Simulation summary

- transition state 2 in the aqueous-phase scission of the Hf-O bond of HfF3-OHf(OH)3, a cluster model of HfO2, by intact-O-O H2O2, 3 further explicit waters, etchant at 1 mol/L, a path on which the metal first binds the new group; at this point: H transfer: ωB97M-V/SMD//B3LYP-D4 bond order (Wiberg) of the Hf–O linkage to the departing fragment 0.46, IAO atomic charge at the Hf centre 1.85 e, IAO partial charge of the leaving oxygen atom -0.82 e